| compound | symmetry | case | theory | remark | result |
|---|---|---|---|---|---|
| Cu | Fm3̄m, No. 225 | solute element Bi at the (111)-oriented free surface, unreconstructed vicinal (557), step type: A (close-packed, square microfacet), terrace width: 12.4 Å, coverage: 1 Bi/7.6 Å of step | RPBE on rescaled PBEsol geometries | the same calculation in r2SCAN+rVV10 missed its lab check | terrace-to-step segregation energy (lowest-energy site on each, positive for enrichment at steps) 0.41 eV; change in step energy per unit length on moving Bi from the terrace to the step -52 meV/Å; log₁₀(θ_step/θ_terrace) for the most favorable step and terrace sites in the dilute Boltzmann limit at 25 °C 6.9; log₁₀(θ_step/θ_terrace) for the most favorable step and terrace sites in the dilute Boltzmann limit at 200 °C 4.3; log₁₀(θ_step/θ_terrace) for the most favorable step and terrace sites in the dilute Boltzmann limit at 400 °C 3.1 |
| Rh | Fm3̄m, No. 225 | solute element Mn at the (111)-oriented free surface, unreconstructed vicinal (332) surface, close-packed B-type steps (triangular microfacet), terrace width 12.3 Å, one Mn atom per 8.0 Å of step length | RPBE on rescaled PBEsol geometries | the same calculation in r2SCAN+rVV10 missed its lab check | terrace-to-step segregation energy (lowest-energy site on each, positive for enrichment at steps) 0.14 eV; change in step energy per unit length on moving Mn from the terrace to the step -17 meV/Å; log₁₀(θ_step/θ_terrace) for the most favorable step and terrace sites in the dilute Boltzmann limit at 25 °C 2.4; log₁₀(θ_step/θ_terrace) for the most favorable step and terrace sites in the dilute Boltzmann limit at 200 °C 1.5; log₁₀(θ_step/θ_terrace) for the most favorable step and terrace sites in the dilute Boltzmann limit at 400 °C 1.1 |